Task: estimate the HISS+SOC result for cubic Ba$_{2}$P in No. 225.
Answer: bulk modulus B 32 GPa

Task: estimate the BLYP result for BaAl2O4 in P6322 (+0.75% uniaxial strain along [1-100]).
Answer: calculated minimum direct energy gap 4.363 eV
When unstrained BaAl2O4 (P63) is measured, the band gap is 5.8 eV (approximate).

Task: estimate the GGA-PBEsol result for AgGaSeTe in I212121.
Answer: lowest optical phonon frequency at Γ (imaginary shown as negative) 22.84 1/cm, average lattice thermal conductivity at 300 K 1.225 W/m-K and direction-averaged lattice contribution to the thermal conductivity at 300 K with every element isotopically pure 1.231 W/m-K

Q: What does WC give for tetragonal ordered KLiS$_{0.5}$Se$_{0.5}$ in No. 99?
A: The calculated minimum direct energy gap is 2.866 eV.

Task: estimate the MACE-MPA-0 (machine-learned potential) result for hexagonal Cr$_{3}$VB$_{8}$ in No. 191.
Answer: enthalpy of formation -0.5 eV/atom

Q: What does WC give for MgYScIn in F-43m?
A: The electronic DOS in a window of about ±0.2 eV centered on the Fermi energy is 0.805 states/eV per atom and the mean carrier speed at the Fermi energy is 2.578 10⁵ m/s.

Q: What does r2SCAN+rVV10 give for rhombohedral BiLaSr$_{2}$O$_{6}$ in No. 148?
A: The calculated minimum direct energy gap is 3.075 eV.

Q: What does r²SCAN give for InAl3N2As2 in Cm (on the lattice of GaAl3N2As2) (remark: doubtful: two programs disagree under PBEsol)?
A: The avg. 1NN shell distance (In site) is 2.173 Å.

Task: estimate the r²SCAN result for Sc3GaInN5 in Imm2 (remark: doubtful: the cell and its end members may not have kept one structure).
Answer: E$_{mix}$ (ref. Sc$_{4}$InN$_{5}$ and Ga$_{4}$InN$_{5}$, both Immm) 28.48 meV atom⁻¹

Q: What does GGA-PBEsol give for orthorhombic InYSe$_{3}$ in No. 62?
A: The enthalpy of formation is -1.1 eV/atom.

Q: What does HSE give for rhombohedral Y$_{2}$Se$_{3}$ in No. 167?
A: The Debye characteristic temperature from elastic data is 240.9 K.

Task: estimate the r2SCAN+D3(BJ)-ATM result for tetragonal AlP in No. 136 (under biaxial strain of +3% in the (100) plane, other dimensions fixed).
Answer: calculated energy gap 2.0 eV
As measured, unstrained AlP (F-43m) has a band gap of 2.42 eV (298 K).